Computed values

crystal  space group  system  theory  result
As2Hf6Ni  P-62m  -  DFT-r2SCAN  mean Bader charge (Hf) 0.96 e; mean Bader charge (Ni) -2.04 e; mean Bader charge (As) -1.87 e
Cu6GaO8  Fm-3m  -  DFT-HSE06  calculated band gap 1.2 eV
Al2CuTi  P4/mmm  -  DFT-r2SCAN  reflectance (450 nm) 58 %; reflectance (550 nm) 55 %; reflectance (633 nm) 55 %; reflectance (650 nm) 55 %
Ni2Ir  Cmcm  -  DFT-r2SCAN  volume 12 Å³/atom
MgGa2Sn  P4/mmm  119Sn Mössbauer spectrum  DFT-r2SCAN  isomer shift against CaSnO3 or SnO2 (Sn) 2.41 mm/s; quadrupole splitting (Sn) -0.36 mm/s; field gradient Vzz (Sn) 4.29 ×10²¹ V/m²; field gradient's asymmetry (Sn) 0.00
Yb5Co4Ge10  P4/mbm  -  DFT-r2SCAN  mean Bader basin volume (Yb) 15.2 Å³; mean Bader basin volume (Co) 14.2 Å³; mean Bader basin volume (Ge) 20.0 Å³
Cu9Mg2Zr  R-3m  -  DFT-r2SCAN  field gradient Vzz (Mg) -0.03 ×10²¹ V/m²; field gradient Vzz (Zr) 7.02 ×10²¹ V/m²; field gradient's asymmetry (Zr) 0.00; quadrupole coupling size (Zr) 29.9 MHz; highest NQR line (Zr) 8.96 MHz
Al3CuIr2Zr3  P-62m  -  DFT-r2SCAN  quadrupole coupling size (Cu) 18.5 MHz; highest NQR line (Cu) 9.26 MHz; field gradient Vzz (Al) 1.52 ×10²¹ V/m²; field gradient's asymmetry (Al) 0.93; quadrupole coupling size (Al) 5.38 MHz; highest NQR line (Al) 1.44 MHz
Al3Ir2Ti  Pmc21  -  DFT-r2SCAN  interband ε2 (0.5 eV) 24; interband ε2 (0.75 eV) 33; interband ε2 (1 eV) 25; interband ε2 (1.25 eV) 27; interband ε2 (1.5 eV) 23; interband ε2 (2 eV) 19
Ag6Mg6Y  Immm  -  DFT-r2SCAN  electrons per atom (filled shells, Y 4d) 2.4; band centre from the Fermi level (filled shells, Y 4d) -1.48 eV; electrons per atom (filled shells, Ag 4d) 9.9; band centre from the Fermi level (filled shells, Ag 4d) -5.16 eV
Sc5Pd4Si6  Immm  -  DFT-r2SCAN  colour CIELAB (L*) 76; colour CIELAB (a*) -1; colour CIELAB (b*) 1; colour CIELAB (C*) 1
BaAg3Ga2  C2/m  -  DFT-r2SCAN  interband ε2 (0.5 eV) 81; interband ε2 (0.75 eV) 55; interband ε2 (1 eV) 44; interband ε2 (1.25 eV) 31; interband ε2 (1.5 eV) 23; interband ε2 (2 eV) 12
Cl8H2HfTl  C2/m  -  r2SCAN+rVV10  unscreened plasma energy of free electrons 1.78 eV; least unscreened plasma energy over polarisations 0.10 eV; lowest plasmon 1.50 eV; interband onset 3.57 eV; width of clear window above plasmon 2.07 eV; sunlight absorbed by an opaque piece 82 %
Hf3InMn2  P4/mmm  -  DFT-r2SCAN  resistivity times mean free path along worst axis 86.2 ×10⁻¹⁶ Ω m²
F6MnSi  P21/c  -  r2SCAN+U  energy of formation -3.3 eV/atom
InMg8Ni2  C2/m  -  DFT-r2SCAN  mean Bader charge (Mg) 1.38 e; mean Bader charge (Ni) -4.10 e; mean Bader charge (In) -2.85 e